Calculated properties

DFT (r2SCAN) run on BaCaZn4O6 [C2/m] (remark: doubtful: the cell and its end members may not have kept one structure) finished: E_mix (ref. BaZn2O3 and CaZn2O3, both Immm) = 32.18 meV per atom